Calculated properties

* a-Ga2O3, O atom (bonded to 3 Ga at 1.87 to 1.95 Å), defect-free, quenched sample 7: LAK on r2SCAN geometries (remark: such values missed their lab check; a learned potential made the glass) ¹⁷O quadrupolar coupling constant C_Q 5.18 MHz
* the reaction HI* → H* + I* on Ir(111) precovered with 1.9 hfac per nm², 1.61 nm² cell, hfac: hexafluoroacetylacetonate: harmonic transition-state theory on r2SCAN+rVV10//rev-vdW-DF2 (remark: the same calculation in rev-vdW-DF2 missed its lab check on clean surfaces' barriers; any barrier to entering the layer is left out; the saddle is mainly another motion than the bond's breaking) log10 of the reactive uptake coefficient at 300 °C, excluding site blocking by the layer 0.0
* the gas-phase ion-pair formation e⁻ + Co(SiH3)(CO)3 → Co(SiH3)(CO)2⁻ + CO⁺ + e⁻: CCSD(T)//ωB97X-D3(BJ) (remark: not checked against measurements; some of this molecule's thresholds have a large triples correction; spin-contaminated) thermochemical reaction threshold ΔE(0 K) 14.14 eV
* adsorbed CH3O on Al-terminated Ni2Al3(10-11): rev-vdW-DF2 adsorbate net charge from Bader charge analysis -0.94 e, work function change upon adsorption at one adsorbate per 1.21 nm² -0.28 eV, highest harmonic vibrational frequency of the adsorbate 3008 cm⁻¹